DFT results

crystal  space group  system  functional  remark  result
a free-standing (101) film of 8 cation layers cut from polar orthorhombic (Pca21) HfO2  -  polar axis c, at +3% biaxial strain, bare  r²SCAN+rVV10  not checked against measurements; it may have no barrier to the lower form; only metastable  vacuum level on the side the polarization points toward minus that on the opposite side -1.45 eV
beta-silicon nitride  -  Si_N–V_N, charge -1, spin 1/2, on the N site with 3 Si at a mean 1.74 Å and the N site with 3 Si at a mean 1.74 Å, about C1 symmetry, nucleus: N with 3 Si at 1.73 to 1.74 Å, 6.03 Å from the atom with the most spin  r²SCAN on HSE06 geometries  this charge is never the stable one; in a test radical the isotropic part was over 25% off the all-electron value  isotropic hyperfine parameter A_iso of ¹⁴N 8.32 MHz; ¹⁴N dipolar HFCC A_dip (A∥ = A_iso + 2A_dip) 0.77 MHz
a free-standing (001) film of 4 cation layers cut from monoclinic (P21/c) ZrO2  -  with 2 H2O taken up on each face per 27 Å² cell  r²SCAN+rVV10  not checked against measurements  avg. bond length (cation layer no. 1 from the surface, top/bottom avg.) 2.148 angstrom; avg. bond length (cation layer no. 2 from the surface, top/bottom avg.) 2.140 angstrom
antipolar Pbca phase of Hf₀.₅Zr₀.₅O₂ with Al substituted on 6.25% of the cation sites and 1.56% of the O sites vacant for charge compensation  -  -3% biaxial strain relative to the polar phase's (001) plane, lowest-energy orientation for this phase, one Hf₁₅Zr₁₅Al₂O₆₃ SQS cell  HSE06 on r²SCAN+rVV10 geometries  not checked against measurements  shift of the highest occupied level from its position in the polar Pca2_1 film, using anion alignment -0.10 eV; CBM relative to the polar Pca21 film's CBM, anion-aligned -0.14 eV
gaseous Pt(MeCp)Me  -  name: methyl(methylcyclopentadienyl)platinum  binary-encounter-Bethe (BEB) theory on Hartree-Fock orbitals with an ωB97M-V threshold  not checked against measurements; Hartree-Fock's electronic state may differ from DFT's; a ground state's spin is unsure  total electron ionization cross section at 50 eV 21.7 Å²; total electron ionization cross section at 70 eV 22.9 Å²; total electron ionization cross section at 100 eV 22.3 Å²; total electron ionization cross section at 200 eV 17.8 Å²; total electron ionization cross section at 500 eV 10.5 Å²; total electron ionization cross section at 1000 eV 6.37 Å²
amorphous InGaZnO_x (In/Ga/Zn molar ratio 1/3/2)  -  Ga atom (bonded to 4 O; 2.75 Å from the defect) at interstitial H (charge +1; as a hydroxyl; nearest metals Ga at 2.4 Å, Zn at 2.6 Å, In at 2.6 Å, Ga at 2.7 Å and Zn at 2.9 Å)  HSE06 on r²SCAN geometries  such values missed their lab check; a learned potential made the glass  C_Q (e²qQ/h) of ⁷¹Ga 19.5 MHz
clean Ru(0001)  -  reaction CCTBA → C12H9Co2O6* + H* (by C-H scission; CCTBA = dicobalt hexacarbonyl tert-butylacetylene), supercell area of 1.01 nm²  r²SCAN+rVV10  -  Bader charge on the reacting C atom in the transition state -0.46 e; Bader charge on the reacting H atom in the transition state -0.05 e
reaction Ti(NH3)CpCl3* → Ti(NH3)CpCl2* + Cl* on N/Ti-terminated TiN(100)  -  -  r²SCAN+rVV10//rev-vdW-DF2  this method puts whole depositions too far uphill  reaction energy with each species adsorbed separately 0.25 eV
diamond cubic silicon  -  Sn_Si–V_Si, q = -2  r2SCAN meta-GGA  such values missed their lab check; one k-point can split like atoms by about 0.3 eV; the frozen core may make Si's shifts 10 to 20% too large  initial-state EB(defective) − EB(pristine) for Si 2p, averaged over 6 atoms 2.8 Å from the defect center -0.84 eV; initial-state EB(defective) − EB(pristine) for Si 2p, averaged over 4 atoms 4.1 Å from the defect center -0.65 eV; initial-state EB(defective) − EB(pristine) for Si 2p, averaged over 6 atoms 4.7 Å from the defect center -0.37 eV
solution-phase reaction HF + [GeF₂(OH)₄]²⁻ → H₂O + [GeF₃(OH)₃]²⁻ (solvent: water)  -  -  DLPNO-CCSD(T)/CBS//B3LYP-D4 plus ωB97M-V/SMD solvation with no outer waters  not checked against measurements, and ωB97M-V/SMD's mean absolute error on binding constants is 8.1 log units  log K value for the reaction at 25 °C 10.2
methanol vapor adsorbed on unpassivated Rh(111)  -  undissociated, 1.01 molecules/nm²  r²SCAN+rVV10  -  shortest adsorbate–surface O–Rh distance 2.21 angstrom; largest-magnitude change in C-O bond length on adsorption (signed) 0.022 angstrom; largest-magnitude change in O-H bond length on adsorption (signed) 0.009 angstrom; largest-magnitude change in C-H bond length on adsorption (signed) -0.004 angstrom
N occupying the oxygen site in amorphous 2:1:2 In-Ga-Zn oxide  -  first coordination shell of the O site before defect formation: Ga 1.94 Å, Zn 1.98 Å, Zn 1.99 Å, In 2.22 Å  HSE06 hybrid DFT  a learned potential made the glass; not checked against measurements, and a related check on crystals missed; the RPA puts such levels lower in energy; one site in one model; includes a lasting rearrangement of the glass  charge-state transition level (+1/-1) under the CBM 0.70 eV
two-atom system of uncharged Zr and Nb in free space  -  b = 0 trajectory on the lowest electronic state found, as a function of relative translational energy  scalar-relativistic r²SCAN  not checked against measurements; r2SCAN's free Zr atom has a configuration that isn't the lowest in CCSD(T)  closest-approach distance at 1 eV 1.719 angstrom; closest-approach distance at 3 eV 1.664 angstrom; closest-approach distance at 10 eV 1.541 angstrom; closest-approach distance at 30 eV 1.367 angstrom; closest-approach distance at 100 eV 1.133 angstrom; closest-approach distance at 300 eV 0.905 angstrom
wurtzite AlN doped with B (25% of all cation sites), with the dopants filling adjacent c-planes in sequence  -  mechanically free, Al₃₆B₁₂N₄₈ cell, homogeneous polarity inversion along the layered hexagonal pathway  DFT (PBEsol)  -  c-axis spontaneous polarization, half the polarization change on switching 146.9 μC cm⁻²
aluminum  Fm-3m  uniaxial strain εzz, z ⊥ (110), εxx = εyy = εxy = 0  r2SCAN meta-GGA  not checked against measurements; approximate; only a few wavevectors were tested  Cauchy stress at the first lattice instability (soft-phonon type) 10.9 GPa; critical engineering tensile strain εc for the first lattice instability 15.6 %
Sc₅Ge₃  P6₃/mcm  r2SCAN lattice parameters and atomic positions  PBEsol + Boltzmann transport with a constant mean free path  not checked against measurements  Δρ⊥/ρ0 (orbital, averaged over three axes, Bλ = 100 T·nm) 2.1 %; Δρ⊥/ρ0 (orbital, averaged over three axes, Bλ = 1000 T·nm) 47 %; orbital Δρ/ρ (B ∥ I, three-axis average, Bℓ = 100 T nm) 0.82 %; orbital Δρ/ρ (B ∥ I, three-axis average, Bℓ = 1000 T nm) 15 %
Si-terminated MnP-type IrSi(101) with a flat, clean surface  -  cut with its top layer 0.52 Å above the next (Si) layer, termination variant 1, primitive surface cell  PBEsol with spin–orbit coupling + Boltzmann transport  the same calculation in r2SCAN missed its lab check on pure metals  surface diffuseness 1 − p (0 = fully specular) 0.682; ⟨Δρ·d⟩ per surface, average over current directions, thick film 23.33 μΩ cm nm; one surface's contribution to (ρ − ρ0)d in a thick film with current along [010] 0.64 μΩ cm nm; one surface's contribution to (ρ − ρ0)d in a thick film with current along [10-1] 46.24 μΩ cm nm; 1 - p, unrelaxed (0 for a specular surface) 0.626; resistivity increase due to surface scattering times film thickness, per surface, for thick films with specularity set to zero 34.22 μΩ cm nm
pristine β-Ga₂O₃(010)  -  ligand transfer O* + COCl2 → O-COCl* + Cl*, which hands Cl to a top Ga atom (originally bonded to 3 O), cell area 1.37 nm²  transition-state theory on ωB97M-V//r²SCAN+rVV10  not checked against measurements; the surface is metastable, as it has a lower form  base-10 logarithm of the forward rate constant in s⁻¹ at 150 °C, with the adsorbed state as the initial state 7.7; base-10 logarithm of the forward rate constant in s⁻¹ at 250 °C, with the adsorbed state as the initial state 8.5; base-10 logarithm of the forward rate constant in s⁻¹ at 350 °C, with the adsorbed state as the initial state 9.1
near-interface Ge vacancy in a pseudomorphic Si₀.₇₅Ge₀.₂₅/Si(001) heterostructure  -  Si₀.₇₅Ge₀.₂₅ side of interface 1, depth 2.1 Å, 4 Si first neighbours  HSE06 hybrid DFT  one site in one model  total spin magnetisation in charge state -2 0.00 μ_B; shortest distance between Si atoms on opposite sides of the vacancy, charge state -2 2.58 angstrom
O2 adsorbed on θ-TaN(0001), with a full layer of NH in the places of the next N  -  coverage 1.12 per nm², intact  r²SCAN+rVV10  the program warned about an electronic state; an idealized termination  min. d(H···O), H-bond with surface N-H as the donor 2.12 angstrom; largest Δr(O–O) upon adsorption 0.036 angstrom
gaseous IrFCl3  -  name: trichlorofluoroiridium  B2GP-PLYP-D3(BJ)//ωB97X-D3(BJ)  not checked against measurements  adiabatic ionisation potential (AIP) 9.79 eV; EA (vertical) 4.22 eV; adiabatic electron affinity 4.39 eV; anion VDE 4.55 eV
two-atom system of uncharged Te and Lu in free space  -  b = 0 trajectory on the lowest electronic state found, as a function of relative translational energy  scalar-relativistic CCSD(T)  not checked against measurements  closest-approach distance at 1000 eV 0.737 angstrom
hafnium silicate  I4₁/amd  P_Si, charge -2, spin 1/2, about C1 symmetry, nucleus: O with 1 P at 1.68 Å and 2 Hf at 2.09 to 2.19 Å, 1.68 Å from the atom with the most spin  HSE06 hybrid DFT  this charge is never the stable one  smallest-magnitude principal value of the ¹⁷O hyperfine tensor -40.9 MHz; ¹⁷O HFC principal value Aii (second largest in magnitude) -42.1 MHz; largest-magnitude principal value of the ¹⁷O hyperfine tensor -94.4 MHz; core-polarization contribution to the ¹⁷O isotropic hyperfine coupling constant 13.2 MHz
gas-phase ion-pair formation e⁻ + PH2Et → PH2⁻ + C2H5⁺ + e⁻  -  -  CCSD(T)//ωB97X-D3(BJ)  not checked against measurements  thermochemical threshold Eth(0 K) 9.79 eV